DFT results

With r2SCAN molecular dynamics, we obtain for a lattice O atom given an initial recoil energy in Si$_2$N$_2$O (sinoite structure with c < b < a, coordination 2 Si, 200-atom supercell at 0 K, recoil ≈3° away from [010], 74° from the nearest bond vector, path missing the Si atom 0.4 Å ahead by 1.6 Å) (remark: this method missed its lab check in oxides; from the kinematics of one head-on collision with a free atom) a threshold H ion energy for any lasting displacement damage of 80.7 eV, a threshold He ion energy for any lasting displacement damage of 28.1 eV, a threshold B ion energy for any lasting displacement damage of 18.7 eV, a threshold F ion energy for any lasting displacement damage of 18.1 eV, a threshold Ar ion energy for any lasting displacement damage of 22.0 eV and a threshold As ion energy for any lasting displacement damage of 31.0 eV.
With r2SCAN molecular dynamics, we obtain for a lattice Al atom given an initial recoil energy in hexagonal AlN (P6$_3$mc, #186) (wurtzite (B4), 4-fold coordinated by N, 192-atom box at 0 K, initial momentum tilted about 3° from [0001] and 3° from the bond vector toward a neighbor, with the N atom 1.9 Å ahead lying 0.1 Å off the recoil axis) (remark: not checked against measurements; from the kinematics of one head-on collision with a free atom) a threshold H ion energy for any lasting displacement damage of 735 eV, a threshold He ion energy for any lasting displacement damage of 227 eV, a threshold B ion energy for any lasting displacement damage of 125 eV, a threshold F ion energy for any lasting displacement damage of 105 eV, a threshold Ar ion energy for any lasting displacement damage of 106 eV and a threshold As ion energy for any lasting displacement damage of 131 eV.
Calculations on a recoiling Hf atom in HfO2 (monoclinic baddeleyite structure, axes a < b < c, β = 99°, bonded to 7 O, 192-atom cell at 0 K, kicked along [-0.66 0.46 -1], 10° from pointing at a bonded neighbour, on a line that passes 0.4 Å from the O atom 2.2 Å ahead) with r2SCAN molecular dynamics (remark: this method missed its lab check in oxides; from the kinematics of one head-on collision with a free atom) yield a threshold H ion energy for any lasting displacement damage of 2640 eV, a threshold He ion energy for any lasting displacement damage of 688 eV, a threshold B ion energy for any lasting displacement damage of 274 eV, a threshold F ion energy for any lasting displacement damage of 170 eV, a threshold Ar ion energy for any lasting displacement damage of 98.7 eV and a threshold As ion energy for any lasting displacement damage of 70.8 eV.